Simulation summary

Q: What does r2SCAN+rVV10 give for GaSiS [R-3m]?
A: The formation energy is -0.49 eV atom⁻¹.

Q: What does r2SCAN+rVV10 give for Cs2GeBrCl3 [Imm2]?
A: The formation energy is -1.70 eV atom⁻¹.